Task: estimate the r2SCAN ΔSCF on HSE06 geometries result for a Zr atom (bonded to 7 O at 1.99 to 2.60 Å; 2.4 Å from the defect's centre; 3.9 Å into the orthorhombic Hf0.5Zr0.5O2 from the interface) at an O vacancy (charge +2; 1.8 Å into the orthorhombic Hf0.5Zr0.5O2 from the interface) in a stack of o-phase Hf<sub>0.5</sub>Zr<sub>0.5</sub>O<sub>2</sub>(100) on an amorphous SiO<sub>2</sub> layer (remark: atoms' shifts narrowly missed their lab check; one small model of the interface; the alloy is an ordered stand-in).
Answer: core-level Zr 3d binding-energy shift (relative to the mean line inside the orthorhombic Hf0.5Zr0.5O2 without the defect) 0.13 eV

Q: What does PBEsol ΔSCF on r2SCAN geometries give for vanadium (V, which isn't a vacancy) on Zr's site in monoclinic ZrO2 (P21/c) (charge +1, atom: Zr with 7 O at 2.04 to 2.34 Å, 3.9 Å from the defect) (remark: such values missed their lab check, which had only other elements)?
A: The Zr 3d core-level binding energy shift from the defect-free crystal is 0.37 eV.

Task: estimate the PBEsol ΔSCF on HSE06 geometries result for a Zr atom (bonded to 5 O at 1.97 to 2.29 Å; 2.1 Å from the defect's centre; 0.4 Å into the amorphous ZrO2 from the interface) at an O vacancy (charge 0; 0.3 Å into the amorphous Al2O3 from the interface) in a stack of non-crystalline ZrO<sub>2</sub> layer over a non-crystalline Al<sub>2</sub>O<sub>3</sub> underlayer (remark: atoms' shifts narrowly missed their lab check; one small model of the interface).
Answer: XPS binding-energy shift of Zr 3d from the same atom's defect-free value -0.74 eV, initial-state term of ΔE<sub>B</sub>(Zr 3d) relative to the same atom in the defect-free model -0.32 eV and Zr 3d ΔBE, final-state part (with defect minus without, same atom) -0.42 eV

Task: estimate the r2SCAN ΔSCF result for the H–H complex (H<sub>i</sub>–H<sub>i</sub>) in ZrHfO<sub>4</sub> (Pc) (polar orthorhombic phase, Hf and Zr in alternate (001) planes, charge 0, atom: Zr with 7 O at 2.07 to 2.37 Å and 2 H at 2.08 to 2.30 Å, 2.1 Å from the defect) (remark: such values missed their lab check, which had only other elements).
Answer: Zr 3d core-level binding energy shift from the defect-free crystal 0.08 eV, Zr 3d BE shift due to initial-state effects, relative to the perfect lattice 0.17 eV and final-state term of the Zr 3d CLS (referenced to the defect-free bulk) -0.09 eV

Q: What does HSE06 ΔSCF give for a Zr atom (bonded to 7 O at 2.07 to 2.35 Å; 6.3 Å into the monoclinic ZrO2 from the interface) in a stack of m-ZrO<sub>2</sub>(001) on a-SiO<sub>2</sub> (remark: atoms' shifts narrowly missed their lab check; one small model of the interface)?
A: The Zr 3d core-level shift (CLS) referenced to the mean binding energy within the m-ZrO<sub>2</sub> layer is 0.00 eV.